Calculated properties

| compound | space group | system | theory | remark | result |
|---|---|---|---|---|---|
| a-InGaZnO4 (low density, 4.75 g/cc) | - | O atom (neighbours In at 2.13 Å (which has 4 O), In at 2.13 Å (5 O), Zn at 2.17 Å (4 O), In at 2.27 Å (5 O); 2.28 Å from the defect) at an O vacancy (charge +2; the missing O was bonded to 3 In and 1 Ga; nearest metals In at 2.4 Å, In at 2.6 Å, Ga at 2.7 Å, In at 3.0 Å and Zn at 3.6 Å) | HSE06 on r2SCAN geometries | such values missed their lab check; a learned potential made the glass; the structure isn't a minimum in HSE06; includes a lasting rearrangement of the glass | oxygen-17 quadrupolar coupling C_Q 2.79 MHz; quadrupolar asymmetry 0.73 |
| diamond-cubic Ge | Fd-3m | interstitial Na, charge +1, no free-carrier scattering | r2SCAN + T-matrix and Boltzmann transport | this method missed its lab check on dopants that give free carriers | phonon thermal conductivity at 300 K and a defect density of 1 × 10¹⁷ cm⁻³ 60.4 W/mK; 300 K lattice thermal conductivity at a defect density of 1E18 cm-3 60.1 W/mK; κ_lat(300 K) at a defect concentration of 1×10¹⁹ cm⁻³ 58.1 W/mK; kph (300 K, defect conc. 1e20 cm⁻³) 47.0 W/mK; kL (300 K, defect conc. 1e21 cm⁻³) 28.0 W/mK |
| monoclinic HfO2 | P21/c | W on Hf's site, net spin 1 μB at charge +1 and 2 μB at charge 0 | r²SCAN | - | generalised configuration coordinate offset ΔQ between the +1 and 0 charge states 1.72 amu^½ Å; maximum displacement of any atom between the q = +1 and q = 0 geometries 0.11 angstrom |
| Si3Ge:C (P-4m2, [C] = 3.8×10²⁰ cm⁻³, 3.12% of Ge sites) | - | ordered alloy supercell, periodic charge-neutral doping, pristine r2SCAN lattice constants, SOC not included | r²SCAN | not checked against measurements | number of delocalized host-band carriers per dopant atom 0.00 |
| Cu adatom on free-standing 1H-MoS2 monolayer with a MoS_6 vacancy, one Mo removed with all six nearest S | - | adsorption minimum, periodically repeated 74-atom sheet | r2SCAN+rVV10 | - | highest occupied eigenvalue aligned to the electrostatic vacuum potential on the atom's side -5.85 eV; LUMO energy relative to the vacuum level on the atom's side -5.54 eV |
| α-cristobalite SiO2(101) with a single-silanol density of 4.9 nm⁻² | - | band of the Si-O stretch of OH bonded to Si (mixed with the motion of the slab's own bonds; bend of OH bonded to Si; one mode per cell) at the reacting site before the step O-HfCl3* + H2S → O-HfCl2(SH)* + HCl (earlier: HfCl4 binds at O-H and loses Cl as HCl), 1.6 nm² surface cell | rev-vdW-DF2 | - | ⟨d⟩ of the stretching bonds 1.633 angstrom |
| metallic rhodium | Fm-3m | non-close-packed step running along [11-2] on the (111) surface, no reconstruction, monolayer-high, from the (465) vicinal surface with 13.3 Å wide terraces | LDA on rescaled PBEsol geometries | the same calculation in r2SCAN+rVV10 missed its lab check | step energy per repeat unit along the edge 1146 meV; step energy per unit length 249.2 meV/Å |
| bare α-Al2O3(0001) | - | ordered monolayer of the phosphonic acid C6H6F9O3P (R-PO(OH)2 → RPO3H* + H*, R = 1H,1H,2H,2H-perfluorohexyl, H* on a surface anion) | BEEF-vdW on rev-vdW-DF2 geometries | this kind of calculation missed its lab check; at one density or more, protons moved, so the layer isn't quite the equation's product; at one density or more, includes a rearrangement of the surface | coverage Γ of lowest E per molecule (tested at 2.04, 2.56 and 3.41) 2.04 molecules/nm² |